PBEsol predicts that AsBaBe2P (I4mm) has a density of 4.749 g/cm³, a ⟨dNN⟩ of 2.465 Å, an a-axis length of 3.776 Å, a lattice parameter c of 12.82 Å and a ⟨d⟩ from the Ba site to its 20 NNs of 3.559 Å.
r²SCAN predicts that Br2Cl4InLiRb2 (P-1) (remark: doubtful) has a hole effective mass (harmonic mean over directions) of 2.077 m_e.